Calculated properties

| compound | case | theory | remark | result |
|---|---|---|---|---|
| SiH(CH3)2* on Ir(111) | - | rev-vdW-DF2 | this method missed its lab check; some starts fell apart, so it may be short-lived | formation energy (against CH4(g), SiH4(g) and H2(g)) -0.85 eV |
| amorphous SiO2 with 4.1 OH/nm² | isopropoxodimethylaluminium adsorbed on a full inhibitor layer of (dimethylamino)trimethylsilane (bound by SiMe3(NMe2) + H* → SiC3H9* + C2H7N; 2.8 per nm²), 1.45 nm² surface unit cell | transition-state theory on rev-vdW-DF2//r2SCAN+rVV10 | not checked against measurements; one patch of a glass that a learned potential made; the slab has a lower form; with estimated vibrations | log10 of the rate constant of molecular desorption in s⁻¹ (150 °C) 12.7 |
| amorphous InGaZnO_x (In/Ga/Zn molar ratio 2/1/3) | O atom (neighbours Zn at 1.95 Å (which has 3 O), Zn at 1.96 Å (4 O), In at 2.18 Å (4 O); 2.54 Å from the defect) at an O vacancy (charge +1; the missing O was bonded to 1 In and 2 Zn; nearest metals Zn at 1.5 Å, In at 2.0 Å, Zn at 2.6 Å, Zn at 3.3 Å and Zn at 3.4 Å) | HSE06 on r2SCAN geometries | a learned potential made the glass; it may ionize in a larger cell; this form is never the stable one in HSE06 | net s spin on the atom (in its PAW sphere) 0.014 electrons; net p spin on the atom (in its PAW sphere) 0.110 electrons |
| gaseous Al(C5Me5)Me2 | name: dimethyl(pentamethylcyclopentadienyl)aluminium | r2SCAN-D4//ωB97X-D3(BJ) | not checked against measurements | vertical ionization energy 6.93 eV; adiabatic ionization energy 6.71 eV |
| beta-Si3N4 | missing N atom neighboring P on the Si site, charge +1, spin 1/2, on the N site with 3 Si at a mean 1.74 Å, about C1 symmetry, nucleus: N with 1 P at 1.68 Å and 2 Si at 1.75 to 1.77 Å, 1.68 Å from the atom with the most spin | DD-PBE0 on HSE06 geometries | this charge is never the stable one | isotropic ¹⁴N hyperfine coupling a 15.4 MHz; axial ¹⁴N hyperfine coupling b (A∥ = a + 2b) 2.37 MHz; quadrupole coupling eQVzz/h of ¹⁴N -3.05 MHz; net spin on the atom (in its Voronoi cell) 0.044 electrons |
| P-for-Ta substitution in amorphous TaN | average over sites | RPBE on r2SCAN geometries | not checked against measurements; a learned potential made the glass | substitution energy (against bulk P and bulk Ta) 2.41 eV |
| Br-Si(100)(2×1) with one Si-Br bond on each dimer atom | recoil ejection of Br from the surface, outermost Br coordinated to 1 Si of the surface, kicked straight out along the normal, lateral cell area 1.18 nm², 0 K | r2SCAN+rVV10 on r2SCAN geometries | the same calculation in r2SCAN missed its lab check on differences between elements' cohesive energies | frozen-atom removal energy (to take neutral Br far away with every atom frozen) 3.69 eV |
| interstitial O in amorphous In2O3 | mean over sites, Fermi level at the conduction band minimum, against ½O2 | HSE06 (relaxed in HSE06) | a learned potential made the glass; not checked against measurements, and a related check on crystals missed | formation energy (charge 0) 0.85 eV; formation energy (charge -1) 0.73 eV; formation energy (charge -2) -0.10 eV |
| SiO2/4H-SiC (polar faces, model 3) | Si atom (bonded to 4 C at 1.83 to 1.89 Å; 1.8 Å from the defect's centre; 1.4 Å into the 4H-SiC from the interface at the C face (000-1) of 4H-SiC) at a C dangling bond (backed by three Si) (charge 0; spin moment 1 μB; 1.0 Å into the 4H-SiC from the interface at the C face (000-1) of 4H-SiC) in a stack | r2SCAN ΔSCF on HSE06 geometries | atoms' shifts narrowly missed their lab check; one small model of the interface; the mean of any spin-split line; the frozen core made Si's shifts 12% too large in test molecules | core-level Si 2p binding-energy shift (relative to the same atom without the defect) -0.07 eV |
| the reaction CH3CH* → CH3* + CH* on Al/Sc-terminated Al3Sc(111) | - | RPBE//rev-vdW-DF2 | not checked against measurements | reaction energy (each species adsorbed separately) 0.67 eV |
| tetragonal (P42/nmc) HfO2 with Si on 3.12% of the cation sites and uncompensated vacancies on 3.12% of the O sites | stress-free, one quasi-random Hf31SiO62 cell | r2SCAN+rVV10 | this method missed its lab check; the cell is held, and may deform if free; functionals disagree widely | mean static permittivity (at fixed strain) 74.1; lowest principal static permittivity (at fixed strain) 19.7; middle principal static permittivity (at fixed strain) 82.5; highest principal static permittivity (at fixed strain) 120.0 |
| (20-23) TB in MoP (WC structure) | - | LAK + Landauer transport | the same calculation in r2SCAN missed its lab check on pure metals' clean boundaries | specific resistance 2.16 fΩ m²; mean electron reflection probability 60.0 %; Landauer conductance per area 0.2783 ×10¹⁵ S/m² |